Calculated properties

crystal  symmetry  system  functional  peak shear stress of the perfect crystal on (001) along the a axis [GPa]  shear strain at peak stress [%]
titanium dioxide  P-31m  -  r2SCAN+U  25.46  25
HfAl4C4  P-3m1  plane: (0 0 1), along: 1 0 0  DFT (r2SCAN)  19.87  22
T2-phase Ta5GeB2  -  plane: (0 0 1), along: 1 0 0  DFT (r2SCAN)  32.0  22